{"compound": "O/Nb(110) with 1.1 O atoms nm⁻² adsorbed on the originally clean surface", "system": "removal of one surface atom as Nb(g), 0.92 nm² cell", "method": "r²SCAN+rVV10", "remark": "not checked against measurements; an upper bound", "energy required for removal at the least strongly held site found, any ligands being taken from the surface [eV]": 7.81}
{"compound": "α-cristobalite SiO2(101) with 4.9 single silanols per nm²", "system": "Zr atom (in a molecule with no bond to the surface; bonded to 4 N) of intact adsorbed Zr(NMe2)4, coverage 0.61 per nm²", "method": "PBEsol ΔSCF on r²SCAN+rVV10 geometries", "remark": "its lab check passed, but had no case like this; its calibration, in a metal, may not carry over; at best metastable, as a reacted form is lower; less sure for a transition metal in a compound", "Zr 3d5/2 core-level binding energy (CLBE, from the surface's pre-adsorption vacuum level, aligned to one measured peak) [eV]": 185.71}
{"compound": "monoclinic Ga2O3", "system": "aluminum–beryllium defect pair (Al_Ga–Be_Ga), charge +1, spin 1, on the Ga site with 4 O at a mean 1.84 Å and the Ga site with 6 O at a mean 2.00 Å, about C1 symmetry, nucleus: Ga with 4 O at 1.81 to 1.93 Å, 3.37 Å from the atom with the most spin", "method": "r²SCAN on HSE06 geometries", "remark": "the isotropic part lacks core polarization; in a test radical the isotropic part was over 25% off the all-electron value", "isotropic hyperfine parameter a(⁶⁹Ga) [MHz]": -33.7, "⁶⁹Ga anisotropic hyperfine parameter b (A∥ = a + 2b) [MHz]": -0.63}
{"compound": "zinc blende GaSb", "system": "vacancy–hydrogen defect pair (V_Ga–H_i), charge -2, atom: Ga with 4 Sb at 2.63 to 2.69 Å, 4.2 Å from the defect", "method": "DFT-r2SCAN", "net Bader charge on Ga in the ground state [e]": 0.28, "change in Ga Bader charge relative to the perfect crystal [e]": -0.03}
{"compound": "aqueous cleavage of the Si-O bond of Si(CH3)2-O in the ring Si(CH3)2O(SiH2O)3 (a cluster model of a low-k organosilicate) by water", "system": "3 further explicit waters, in pure water, an alternative to the lowest path found, associative path", "method": "ωB97M-V/SMD//B3LYP-D4", "remark": "this method missed its lab check", "Gibbs free energy barrier at 25 °C (largest rise from the reactants or any preceding minimum) [kJ mol⁻¹]": 138.6}
{"compound": "the aqueous cleavage of the Si-Cl bond of Si(SiH3)3-Cl (a cluster model of silicon after a halogen's etch) by OH⁻", "system": "4 further explicit waters, etchant at 1 mol/L, associative path", "method": "ωB97M-V/C-PCM//B3LYP-D4", "remark": "this method missed its lab check; the change with temperature is unreliable; rough, as its top isn't a saddle", "decadic logarithm of the Eyring–Polanyi rate per bond in s⁻¹ at 80 °C with etchant at 1 mol dm⁻³": 6.9}
{"compound": "Al3InP4", "space_group": "P-43m", "system": "antimony dopant on an indium site (Sb_In), an ordered alloy", "method": "DFT-HSE06", "d_NN(Sb–P) at q = -1 [Å]": 2.57, "displacement of Sb from the lattice site in charge state -1 [Å]": 0.87}
{"compound": "the aqueous cleavage of the Si-H bond of Si-H on the dimer of a nine-atom cage cut from Si(100) and capped with H (a cluster model of silicon) by HF2⁻ with NH4⁺", "system": "3 further explicit waters, etchant at 1 mol/L, its parts already together, associative path", "method": "ωB97M-V/SMD//B3LYP-D4", "remark": "this method missed its lab check; the change with temperature is unreliable", "Gibbs free energy barrier at 80 °C (largest rise from the reactants or any preceding minimum) [kJ mol⁻¹]": 127.2, "base-10 logarithm of the per-bond Eyring rate in s⁻¹ at 80 °C and a pre-associated etchant concentration of 1 mol L⁻¹": -6.0}
{"compound": "amorphous Ga-Zn oxide (Ga:Zn = 5:1)", "system": "O atom (bonded to 3 Ga; 3.43 Å from the defect) at an O vacancy (charge +2; the missing O was bonded to 3 Ga; nearest metals Ga at 1.8 Å, Ga at 2.4 Å, Ga at 2.6 Å, Ga at 2.9 Å and Ga at 3.3 Å)", "method": "HSE06 on r²SCAN geometries", "remark": "such values missed their lab check; a learned potential made the glass; includes a lasting rearrangement of the glass", "¹⁷O QCC (C_Q) [MHz]": 5.37}
{"compound": "amorphous indium gallium oxide with an atomic In:Ga ratio of 3:1", "system": "O atom (bonded to 3 In and 1 Ga at 1.88 to 2.35 Å), defect-free, quenched sample 7", "method": "DFT-r2SCAN", "remark": "such values missed their lab check; a learned potential made the glass", "¹⁷O QCC (C_Q) [MHz]": 3.64, "EFG tensor asymmetry": 0.33}
{"compound": "zinc blende GaP", "space_group": "F-43m", "system": "magnesium–sulfur defect pair (Mg_Ga–S_P), in its lowest form at each charge", "method": "DFT-HSE06", "remark": "not checked against measurements", "lowest eigenvalue of the elastic dipole tensor in charge state 0 (positive for lattice expansion) [eV]": 3.3, "median of the three elastic dipole tensor eigenvalues for the defect with charge 0 (positive when the crystal tends to expand) [eV]": 3.9, "elastic dipole tensor, max. principal value (q = 0, > 0 for expansion) [eV]": 3.9}
{"compound": "NH2NH on CH2CHCH2-precovered Ir(211) (1.8 CH2CHCH2/nm²)", "system": "1.09 nm² cell", "method": "optB88-vdW//rev-vdW-DF2", "remark": "the same calculation in rev-vdW-DF2 missed its lab check on clean surfaces", "energy of formation from NH3(g) and H2(g) [eV]": 0.36, "coverage-induced change in adsorption energy from the clean surface (positive if weaker) [eV]": 0.26}
{"compound": "Ge(111) capped by a monolayer of H, one on each topmost Ge", "system": "etch step (*Ge)3Ge(CH3) + HCl(g) → (*Ge)2GeCl(CH3) + *GeH (HCl breaking the Ge-Ge back bond), 1.25 nm² cell", "method": "rev-vdW-DF2//r²SCAN+rVV10", "remark": "not checked against measurements", "reactant adsorption energy before reaction (negative means binding) [eV]": -0.16, "energy of the product relative to the separated reactants [eV]": 0.48}
{"compound": "Al-terminated NiAl(100) under thermal ALD of NiAl with Ni(C3H5)(C5H5), AlCl3 and H2 pulses in that sequence", "system": "doses: 10 Pa for 2 s then 100 Pa for 10 s then 100 Pa for 10 s, with 5 s purges", "method": "a mean-field microkinetic model on r²SCAN+rVV10//rev-vdW-DF2 (worse than guessing on published processes)", "remark": "this model missed its lab check; growth from the precursor alone may be false; the precursor already loosens a ligand as it lands; the model has no sink for the precursor's carbon, so any that stays limits growth; self-limited growth, off the film's composition, with solid C favoured", "net Al growth per cycle at 400 °C [atoms/nm²]": 0.30, "net Ni growth per cycle at 400 °C [atoms/nm²]": 0.48}
{"compound": "RhCl3 + BBr3 → RhBrCl2 + BBr2Cl ligand-exchange transition state in the gas phase", "system": "singlet path, step 2 of 2", "method": "ωB97X-D3(BJ)", "Rh–Cl separation for the bond that undergoes scission in the reaction [Å]": 3.71, "Mayer bond order of the Rh–Cl bond broken in the reaction": 0.03, "B–Br separation for the bond that undergoes scission in the reaction [Å]": 2.16, "Mayer bond order of the B–Br bond broken in the reaction": 0.71, "Rh–Br separation for the bond created by the reaction [Å]": 2.34, "Rh-Br Mayer bond order (bond formed by the reaction)": 0.93}
{"compound": "gas-phase ligand exchange NbH3Cp2 + Al(CH3)3 → NbH3(CH3)Cp + Al(CH3)2Cp", "method": "PBE0-D3(BJ)//ωB97X-D3(BJ)", "remark": "not checked against measurements; one step's saddle wasn't found in DFT", "enthalpy of the singlet transition state for step 1 of 2 relative to the separated reactants at 298 K [kJ mol⁻¹]": 138.8}
{"compound": "RuSi", "space_group": "Pm-3m", "system": "tungsten dopant on a ruthenium site (W_Ru), rich limits set by the pure elements or spontaneous vacancies, ignoring other compounds", "method": "DFT-r2SCAN", "remark": "not checked against measurements; may not be converged with the cell's size", "dissolution energy of W from bulk W (Ru-rich) [eV]": 0.49, "dissolution energy of W from bulk W (Si-rich) [eV]": 0.22}
{"compound": "monoclinic HfO2", "space_group": "P21/c", "system": "scandium–silicon defect pair (Sc_Hf–Si_Hf), charge -2, spin 1/2, about C1 symmetry, nucleus: O with 1 Si at 1.68 Å, 1 Hf at 2.09 Å and 1 Sc at 2.15 Å, 1.68 Å from the atom with the most spin", "method": "DFT-HSE06", "¹⁷O A-tensor eigenvalue of smallest magnitude [MHz]": -24.3, "¹⁷O A-tensor eigenvalue of intermediate magnitude [MHz]": -24.9, "¹⁷O principal hyperfine coupling constant (largest in magnitude) [MHz]": -50.4, "A_iso^core(¹⁷O) [MHz]": 6.25}
{"compound": "Ge4S3Se", "space_group": "P-1", "system": "tungsten dopant on a germanium site (W_Ge), an ordered alloy, on the 2i site with 3 S neighbours at a mean 2.44 Å", "method": "DFT-HSE06", "FWHM at 300 K of the luminescence from electron capture by a centre of charge +1 [eV]": 0.28}
{"compound": "amorphous indium zinc oxide with an atomic In:Zn ratio of 2:1", "system": "O atom (bonded to 2 In and 2 Zn; 2.90 Å from the defect) at an O vacancy (charge 0; the missing O was bonded to 2 In and 1 Zn; nearest metals In at 1.5 Å, In at 1.9 Å, Zn at 2.1 Å, Zn at 3.6 Å and In at 3.6 Å)", "method": "LAK on r²SCAN geometries", "remark": "such values missed their lab check; a learned potential made the glass; includes a lasting rearrangement of the glass", "¹⁷O QCC (C_Q) [MHz]": 1.28}
{"compound": "amorphous In-Ga-Zn-O (In:Ga:Zn = 3:1:1)", "system": "O atom (bonded to 3 In; 1.91 Å from the defect) at interstitial H (charge +1; as a hydroxyl; nearest metals Ga at 2.4 Å, In at 2.6 Å, Ga at 2.6 Å, In at 2.9 Å and In at 2.9 Å)", "method": "LAK on r²SCAN geometries", "remark": "such values missed their lab check; a learned potential made the glass", "¹⁷O QCC (C_Q) [MHz]": 4.06}
{"compound": "initially bare wurtzite ZnO(10-10) with 1.5 O per 100 Å² each replaced by 2 Br", "system": "1.34 nm² cell", "method": "rev-vdW-DF2//r²SCAN+rVV10", "remark": "a rebuilt layer, which a real surface needn't reach", "ΔV_vac relative to the unmodified surface, referenced to the bulk-like potential in the slab interior [eV]": 0.00}
{"compound": "amorphous In-Zn oxide (In:Zn = 1:2)", "system": "O atom (bonded to 1 In and 3 Zn at 1.94 to 2.14 Å), defect-free, quenched sample 5", "method": "DFT-r2SCAN", "remark": "such values missed their lab check; a learned potential made the glass", "¹⁷O QCC (C_Q) [MHz]": -1.26, "EFG tensor asymmetry": 0.76}
{"compound": "an As dangling bond (backed by two Ga) near the interface of Al2O3 on As-terminated GaAs(001)", "system": "0.7 Å into the GaAs from interface 1, the upper As-terminated (001) face of GaAs against Al2O3, total charge +1, reaction: As-H + H in a bond of the channel → bare As + H2", "method": "DFT-r2SCAN", "remark": "one path at one site in one model; the bonds that change differ from those named; only one step of a longer route, starting from an intermediate; a lower spin state wasn't relaxed; only H's modes are counted, with one too many at the saddle; not checked against measurements", "zero-point energy correction to the forward activation energy, with hydrogen [eV]": -0.110, "zero-point energy correction to the forward activation energy, with deuterium [eV]": -0.078, "change in reverse barrier height due to zero-point energy, H case [eV]": -0.044, "zero-point shift of the backward barrier, ²H [eV]": -0.031, "ZPE correction to ΔE_rxn with ordinary hydrogen (protium) [eV]": -0.066, "zero-point energy contribution to ΔE of reaction, with deuterium [eV]": -0.047}
{"compound": "co-substituted antipolar Pbca-Hf0.5Zr0.5O2 with Al at a cation fraction of 6.25% and F at an anion fraction of 3.12%", "system": "stress-free, one quasi-random Hf15Zr15Al2O62F2 cell", "method": "DFT (LDA)", "remark": "not checked against measurements", "energy referenced to the polar Pca21 structure [meV per formula unit]": -4.2}
{"compound": "rutile GeO2 with 8.4 substitutions per nm² (2 F for one O) on its originally clean (110) facet", "system": "reaction O(surface) + F2(g) → 2 F(surface) + 1/2 O2(g), 1.07 nm² cell", "method": "HSE06//r²SCAN+rVV10", "remark": "not checked against measurements; sensitive to the slab's thickness", "mean energy change of the reaction on going from zero to this coverage [eV]": -4.00}
{"compound": "reaction AlH2(EtCp)* → AlH2* + (EtCp)* on Al-terminated Ni2Al3(10-11)", "method": "optB88-vdW//rev-vdW-DF2", "remark": "this method puts whole depositions too far uphill; an adsorbate's ring lies on the surface, and has nearly left its metal", "ΔE_rxn (species adsorbed separately) [eV]": -0.56}
{"compound": "Zn-doped SiGe (F-43m, 7.3×10²⁰ cm⁻³, 3.12% of Ge sites substituted)", "system": "ordered alloy, periodic array of neutral dopants, at the undoped r2SCAN lattice, no spin-orbit coupling", "method": "TASK on r²SCAN geometries", "remark": "not checked against measurements", "valence band maximum relative to the Fermi level in the undoped crystal with the same hole density and a uniform neutralising background [eV]": 0.498}
{"compound": "cubic diamond (Fd-3m) with 0.781% substitution of C by Si (dopant density 1.4×10²¹ cm⁻³)", "system": "periodic array of neutral dopants, at the undoped r2SCAN lattice, no spin-orbit coupling", "method": "HSE06 on r²SCAN geometries", "remark": "not checked against measurements", "impurity scattering potential for electrons (rms matrix element times cell volume) at q = 0.88 Å⁻¹ and 0.00 eV from the conduction band edge [eV Å³]": 28}
{"compound": "zinc-blende ZnSe", "space_group": "F-43m", "system": "F on Se's site, charge +1, F relaxed off the site, no free-carrier scattering, 1e20 defects/cm³", "method": "HSE06 (partly with r²SCAN force constants) + T-matrix and Boltzmann transport", "remark": "the same calculation in r2SCAN missed its lab check on dopants that give free carriers; the defect's scattering is probably a little low", "relative reduction in κ_ph (300 K) [%]": 49, "added lattice thermal resistivity Δ(1/κ_L) at 300 K [m K/kW]": 55}
{"compound": "reaction MoCp2Cl2* + O* → MoCpCl2* + cyclo[CH(O)CHCHCHCH]* on Mo(110) precovered with 9.1 O per nm²", "system": "1.75 nm² cell", "method": "RPBE//rev-vdW-DF2", "remark": "the barrier may be far too high, as the path may not begin at the reactant's lowest pose; only an estimate, as no saddle converged", "transition-state energy relative to the separately adsorbed reactants [eV]": 1.84}
{"compound": "loss of one H atom from adsorbed CH3C(O)CHC(CH2)O to the Al/Ru-terminated RuAl(110) surface, leaving CH2C(O)CHC(CH2)O* and H*", "method": "RPBE//rev-vdW-DF2", "barrier height from the adsorbed reactant to the transition state [eV]": 0.47}